Compound & Space group & Case & Theory & Result \\
\hline
Ni₂SiO₅ & #187 & - & r2SCAN+U & cell volume per atom 9.3 Å3/atom \\
AlCdMgLiTe₄ & #82 & light: 450, lifetime: 1, gap: HSE06, bands: semilocal & a photovoltaic cell's simulation (drift-diffusion, with HSE06's gap and AMSET on r2SCAN's bands) & power conversion efficiency under 450 nm laser illumination 62.0 %; open-circuit photovoltage under laser excitation at 450 nm 2.10 V; short-circuit responsivity under a 450 nm laser 351 mA/W; fill factor under 450 nm laser illumination 84 % \\
VInCd₂Li₄S₈ & #3 & - & DFT-r2SCAN & net spin moment 0.00 μB/atom \\
AlFeMn₄Li₂O₈ & #9 & - & r2SCAN+U & calculated energy band gap 2.11 eV \\